According to r²SCAN with a full core hole, an O atom (of a hydroxyl; neighbours In at 2.23 Å (which has 5 O), In at 2.26 Å (5 O), Zn at 2.37 Å (4 O); H at 0.966 Å; 0.97 Å from the defect) at interstitial H (charge +1; as a hydroxyl; nearest metals In at 2.7 Å, In at 2.8 Å, Zn at 2.9 Å, In at 3.2 Å and In at 3.6 Å) in amorphous InGaZnO4 with a low mass density of 4.75 g cm⁻³ (broadened by 1 eV, energy scale aligned to the experimental peak of ZnO) (remark: not checked against measurements; a learned potential made the glass; includes a lasting rearrangement of the glass) has an O K-edge absorption cross section at the 1st of 3 peaks of 1.67 Mb, an O K-edge XANES peak height (absolute cross section, 2nd of 3 peaks) of 0.68 Mb and an O K-edge absorption cross section at the 3rd of 3 peaks of 0.67 Mb.